α-Al2O3 (0001) (hydroxylated, bridging OH: 15.3 nm⁻²), surface O atom (bonded to H and 2 Al, and to Al of the adsorbate; donating 2 H bonds to O; 0.2 Å above the adsorbate-free surface's top heavy atom) beside intact adsorbed Al2Me6, surface coverage 0.73 nm⁻²; r2SCAN+rVV10 (remark: partly dissociated, with a bond stretched by over 18%); interatomic distance between bonded O and H atoms: 0.99 Å; shortest O–Al bond length: 1.91 Å; longest O–Al bond: 2.20 Å; distance from surface O to the bonded Al atom of the adsorbate: 1.90 Å; H-to-acceptor separation in the shortest hydrogen bond donated to oxygen: 2.01 Å
non-crystalline HfO2 carrying 6.7 OH per nm² of surface, surface O atom (bonded to H and Hf, and to Ta of the adsorbate; donating an H bond to O; 1.7 Å below the adsorbate-free surface's top heavy atom) beside the adsorbed product of the step O-H* + TaCl5 → O-TaCl4* + HCl, surface coverage 0.84 nm⁻²; r2SCAN+rVV10 (remark: one small patch, and a learned potential made the glass; the product may have lower forms); interatomic distance between bonded O and H atoms: 0.97 Å; interatomic distance between bonded O and Hf atoms: 2.16 Å; distance from surface O to the bonded Ta atom of the adsorbate: 2.10 Å; H···acceptor distance of the hydrogen bond donated to O: 2.24 Å